DFT results

| compound | case | method | remark | result |
|---|---|---|---|---|
| hydroxylated α-Al2O3(0001), with 15.3 bridging OH per nm² | Al atom (in C4H10AlO; bonded to O and C, and to 2 O of the surface) of the adsorbed product of the step O-H* + AlMe2(OiPr) → O-AlMe(OiPr)* + CH4, coverage 0.73 per nm² | r2SCAN ΔSCF on r2SCAN+rVV10 geometries | its lab check passed, but had no case like this; the product may have lower forms | Al 2p3/2 core-level shift with respect to the substrate line -0.11 eV; initial-state contribution to the Al 2p3/2 core-level shift relative to the substrate peak -0.37 eV; relaxation contribution to the Al 2p3/2 chemical shift with respect to the substrate peak 0.26 eV |
| pristine RuAl(110) | surface Al atom (bonded to 6 Ru and 4 Al, and to 2 C and Ru of the adsorbate; 0.1 Å below the adsorbate-free surface's top heavy atom) beside reacted tricarbonyl(2,3-dimethylbutadiene)ruthenium (split into C8H10O2Ru (on Al and Ru) and CO (on Ru)), surface concentration Γ = 1.00 nm⁻² | PBEsol ΔSCF on r2SCAN+rVV10 geometries | its lab check passed, but had no case like this; other products may be lower | Al 2p3/2 core-level shift with respect to the substrate line 0.61 eV |
| Si$_{0.5}$Ge$_{0.5}$(100)-(2×1) with the dangling bond of every dimer atom saturated by one H | Al atom (in C5H13AlO; bonded to O and 2 C, and to Ge of the surface) of reacted AlMe2(OiPr) (inserted into a surface Ge-Si bond), surface concentration Γ = 0.82 nm⁻² | r2SCAN ΔSCF on r2SCAN+rVV10 geometries | not checked against measurements; one random arrangement of the alloy; other products may be lower | shift in aluminum 2p3/2 binding energy from that of aluminum bonded to O and 2 C in dimethylaluminium isopropoxide vapour -1.91 eV; initial-state part of the Al 2p3/2 shift (relative to Al bonded to O and 2 C in gaseous AlMe2(OiPr)) 0.26 eV; final-state (screening) part of the Al 2p3/2 shift (relative to Al bonded to O and 2 C in gaseous AlMe2(OiPr)) -2.17 eV |
| bare AlN(10-10) | surface Al atom (bonded to 3 N, and to O of the adsorbate; 0.1 Å above the adsorbate-free surface's top heavy atom) beside reacted H2O (split into OH (on Al) and H (on N)), coverage 1.08 per nm² | PBEsol ΔSCF on r2SCAN+rVV10 geometries | its lab check passed, but had no case like this; other products may be lower | Al 2p3/2 core-level shift with respect to the substrate line 0.28 eV |
| NH$_{2}$- and NH-covered beta-phase Si$_{3}$N$_{4}$(0001) (6.0 and 6.0 per nm², respectively) | Al atom (in C4H10AlO; bonded to O and C, and to 3 N of the surface) of the adsorbed product of the step N-H* + AlMe2(OiPr) → N-AlMe(OiPr)* + CH4, surface concentration Γ = 0.67 nm⁻² | r2SCAN ΔSCF on r2SCAN+rVV10 geometries | not checked against measurements; the product may have lower forms | shift in aluminum 2p3/2 binding energy from that of aluminum bonded to O and 2 C in dimethylaluminium isopropoxide vapour -2.18 eV; initial-state part of the Al 2p3/2 shift (relative to Al bonded to O and 2 C in gaseous AlMe2(OiPr)) -0.76 eV; final-state (screening) part of the Al 2p3/2 shift (relative to Al bonded to O and 2 C in gaseous AlMe2(OiPr)) -1.42 eV |
| low-cristobalite SiO$_{2}$ (101) facet terminated by single silanols at 4.9/nm² | Al atom (bonded to H and 2 C, and to O of the surface) of intact adsorbed AlHMe2, surface concentration Γ = 0.61 nm⁻² | HSE06 ΔSCF on r2SCAN+rVV10 geometries | not checked against measurements | core-level Al 2p3/2 binding-energy shift (relative to Al bonded to H and 2 C in gaseous AlHMe2) -1.13 eV |
| bare NiAl(110) | surface Al atom (bonded to 6 Ni and 4 Al, and to Zn of the adsorbate; level with the adsorbate-free surface's top heavy atom; one of 2 alike) beside intact adsorbed ZnMe2, coverage 1.08 per nm² | PBEsol ΔSCF on r2SCAN+rVV10 geometries | its lab check passed, but had no case like this; at best metastable, as a reacted form is lower | Al 2p3/2 core-level shift with respect to the substrate line 0.02 eV |
| Si(100)-(2×1), with one OH and one H on each dimer, and every OH on the same side of the row | Al atom (bonded to 3 C, and to O of the surface) of intact adsorbed AlMe3, coverage 0.85 per nm² | PBEsol ΔSCF on r2SCAN+rVV10 geometries | not checked against measurements; at best metastable, as a reacted form is lower | Al 2p3/2 chemical shift referenced to Al bonded to 3 C in trimethylaluminum (TMA) vapor -2.62 eV |
| gaseous chlorodiethylaluminium (AlEt2Cl) | Al atom (bonded to 2 C and Cl), free molecule | PBEsol ΔSCF on r2SCAN+rVV10 geometries | its lab check passed, but lacked some of these elements | shift in Al 2p3/2 core ionisation energy relative to aluminum attached to 3 Cl in AlCl$_{3}$ gas -2.39 eV |